Calculated properties

When Cs4Nb2O7 (space group P-3m1) is calculated with r2SCAN+rVV10, the formation energy from the elements is -2.49 eV/atom.